| Crystal | Space group | Method | Average volume per atom [Å³/atom] |
|---|---|---|---|
| NbV7Te8 | P-3m1 | r²SCAN+rVV10 | 22.7 |
| InAuMgS2 | P4mm | r²SCAN+rVV10 | 22.2 |
| Cr6Se2S7 | Pca2_1 | r²SCAN+rVV10 | 17.2 |
| Nb2InO6 | C2/m | DFT (r2SCAN) | 13.5 |
| Os3Zr3HfSi2 | P-62m | DFT (r2SCAN) | 17.3 |
| Cr2CoCuTe6 | P3m1 | DFT (r2SCAN) | 25.0 |
| YZnON | P3m1 | DFT (r2SCAN) | 13.4 |
| Ge2MoN4 | P6_3/mmc | DFT (r2SCAN) | 11.5 |
| TcRuCrO3F6 | P3c1 | r²SCAN+U | 12.0 |
| BeY2Si2 | Cmcm | DFT (r2SCAN) | 19.2 |
| Cs4OI2 | I4/mmm | DFT (r2SCAN) | 47.4 |
| Ni2ScNbO6 | P21/c | r²SCAN+U | 11.1 |
| Sn3AlAg2Ge3 | Pmma | DFT (r2SCAN) | 24.8 |
| MoMn3N4 | Amm2 | DFT (r2SCAN) | 9.7 |
| MnSb2Se5 | P2_1/m | r²SCAN+rVV10 | 25.8 |
| WHfBaO6 | Cmmm | DFT (r2SCAN) | 18.5 |